First-principles data

| compound | theory | volumetric mass density [g/cm3] | formation energy ΔE_cp relative to the most competing phases [meV atom⁻¹] | cohesive energy per atom [eV per atom] | experiment |
|---|---|---|---|---|---|
| tarbuttite (zinc hydroxide phosphate) | DFT (PBE) | 3.94 | 2 | 4.34 | density = 4.12 g/cm³ (tarbuttite, measured specific gravity) |